First-principles data

OFR2 run on Y₄Te₃S₄ (C2/m), [100]–[010] shear strain: +3.6% finished: computed energy band gap = 1.56 eV
r2SCAN run on BaZnO2 (Cmcm), at 8 GPa (remark: doubtful: differences from other cells or methods may come from unequal k-meshes, smearings or other settings; without LO-TO splitting) finished: highest optical phonon frequency at Γ = 709 cm⁻¹